DFT results

Compound & Symmetry & Functional & Result \\
\hline
Cu2CoCl5 & Cm & r2SCAN+U+rVV10 & mean Bader basin volume (Cu) 13.0 Å³; mean Bader basin volume (Co) 11.0 Å³; mean Bader basin volume (Cl) 27.0 Å³ \\
LaMg2Ru & Pnma, #62 & r2SCAN meta-GGA & mean Bader basin volume (La) 27.0 Å³; mean Bader basin volume (Mg) 9.7 Å³; mean Bader basin volume (Ru) 47.7 Å³ \\
Y2NiRh3Ge4 & P-4m2, #115 & r2SCAN meta-GGA & mean Bader basin volume (Y) 15.4 Å³; mean Bader basin volume (Ni) 14.6 Å³; mean Bader basin volume (Rh) 20.3 Å³; mean Bader basin volume (Ge) 16.5 Å³ \\
C6H8ClNO2 & P-1, #2 & r2SCAN+rVV10 & mean Bader basin volume (C) 9.0 Å³; mean Bader basin volume (H) 4.3 Å³; mean Bader basin volume (O) 15.5 Å³; mean Bader basin volume (N) 12.8 Å³; mean Bader basin volume (Cl) 32.3 Å³ \\
ZrFe2Zn20 & Fd-3m, #227 & r2SCAN meta-GGA & mean Bader basin volume (Zr) 15.6 Å³; mean Bader basin volume (Fe) 12.3 Å³; mean Bader basin volume (Zn) 14.4 Å³ \\
NaH2AsO4·H2O & P2_1/m, #11 & r2SCAN+rVV10 & mean Bader basin volume (Na) 8.4 Å³; mean Bader basin volume (H) 1.6 Å³; mean Bader basin volume (As) 8.0 Å³; mean Bader basin volume (O) 17.5 Å³ \\
CsRb4CuSb2 & R-3m, #166 & r2SCAN+rVV10 & mean Bader basin volume (Cs) 40.5 Å³; mean Bader basin volume (Rb) 31.4 Å³; mean Bader basin volume (Cu) 27.6 Å³; mean Bader basin volume (Sb) 60.9 Å³ \\
Sc4HfZr & C2/c, #15 & r2SCAN meta-GGA & mean Bader basin volume (Sc) 20.1 Å³; mean Bader basin volume (Hf) 35.0 Å³; mean Bader basin volume (Zr) 29.6 Å³ \\
zinc blende BePo & F-43m, #216 & r2SCAN meta-GGA & mean Bader basin volume (Be) 3.8 Å³; mean Bader basin volume (Po) 46.8 Å³ \\
SrSb2B4O12 & C2/c, #15 & r2SCAN meta-GGA & mean Bader basin volume (Sr) 19.0 Å³; mean Bader basin volume (Sb) 8.7 Å³; mean Bader basin volume (B) 1.5 Å³; mean Bader basin volume (O) 14.8 Å³ \\
Sr2Fe2O5 & Pbam & r2SCAN+U & mean Bader basin volume (Sr) 15.9 Å³; mean Bader basin volume (Fe) 8.9 Å³; mean Bader basin volume (O) 13.5 Å³ \\
Rb2Cu2PdBr6 & C2/m, #12 & r2SCAN+rVV10 & mean Bader basin volume (Rb) 28.4 Å³; mean Bader basin volume (Cu) 14.9 Å³; mean Bader basin volume (Pd) 21.1 Å³; mean Bader basin volume (Br) 33.9 Å³ \\